amorphous indium zinc oxide (In:Zn = 5:1 in atomic ratio) with interstitial oxygen (at a site where it rests at charge 0 as a peroxide ion, with O bonded to In at 2.11 Å, In at 2.27 Å, and O bonded to Zn at 2.15 Å, In at 2.23 Å, In at 2.23 Å) was studied in HISS (remark: a learned potential made the glass; not checked against measurements, and a related check on crystals missed; a single hole may be bound too weakly; one site in one model), where its effective electron correlation energy (U) equals -1.90 eV.